First-principles data

We ran r²SCAN+rVV10 on the (100) surface of CaIn2Se4 (Fddd) and found that its surface energy per unit area is 0.47 J/m^2.
When the (111) surface of Hf6Co16Ge7 (Fm-3m) is calculated with r²SCAN+rVV10, the surface energy per unit area is 2.44 J/m^2.
We ran r²SCAN on a (11$\bar{2}$0) slab of tantalum phosphide Ta$_{5}$P$_{6}$ (P6$_{3}$/mcm) and found that its surface energy per unit area is 1.17 J/m^2.
When a (103) slab of HgCuAgGeTe$_{4}$ (I$\bar{4}$) is calculated with r²SCAN, the surface energy per unit area is 0.33 J/m^2.
When a (001) slab of intermetallic Hf$_{5}$Re$_{4}$Cu (P4/mmm) is calculated with r²SCAN, the surface energy per unit area is 1.74 J/m^2.
We ran r²SCAN on a (010) slab of Al$_{27}$Cu$_{9}$SbAs$_{17}$Se$_{18}$ (Pmm2) (remark: may be polar) and found that its surface energy per unit area is 0.70 J/m^2.
We ran r²SCAN on a (100) slab of calcium platinum germanide CaPt$_{2}$Ge$_{2}$ (P4/nmm) and found that its surface energy per unit area is 0.85 J/m^2.
When a (100) slab of V$_{3}$BO$_{6}$ (Pnma) is calculated with r²SCAN+U, the surface energy per unit area is 1.37 J/m^2.
We ran PBEsol on a (210) slab of Mg$_{2}$GeN$_{2}$ (P4$_{2}$/mbc) and found that its surface energy per unit area is 1.16 J/m^2.
When the (11-1) surface of Cu2ZnSnTe2Se2 (C2) is calculated with r²SCAN, the surface energy per unit area is 0.40 J/m^2.
We ran r²SCAN on a (101) slab of copper zinc aluminum sulfide CuZn$_{2}$AlS$_{4}$ (I$\bar{4}$2m) and found that its surface energy per unit area is 0.64 J/m^2.
We ran r²SCAN on a (102) slab of alpha-Zn$_{2}$BaAs$_{2}$ and found that its surface energy per unit area is 0.69 J/m^2.
We ran r²SCAN on a (100) slab of gadolinium scandium aluminum oxide Gd$_{11}$ScAl$_{20}$O$_{48}$ (F222) and found that its surface energy per unit area is 1.71 J/m^2.
We ran r²SCAN on a (101) slab of ordered Sn$_{0.25}$Ge$_{0.5}$Si$_{0.25}$ (I$\bar{4}$2d) and found that its surface energy per unit area is 1.07 J/m^2.
We ran r²SCAN on the (112) surface of HfZrN (Pmn21) and found that its surface energy per unit area is 2.32 J/m^2.
When the (001) surface of BiAl(BO3)2 (C2) is calculated with r²SCAN, the surface energy per unit area is 0.93 J/m^2.